When rhombohedral Cd2O7Zn5 (space group R3m, rhombohedral) is calculated with MACE-MPA-0+D3(BJ) (machine-learned potential), the heat of formation is -1.42 eV atom⁻¹.
We ran PET-OMat-S (machine-learned potential) on tetragonal CN3Ti4 (space group P4/mmm, tetragonal) and found that its heat of formation is -1.58 eV atom⁻¹.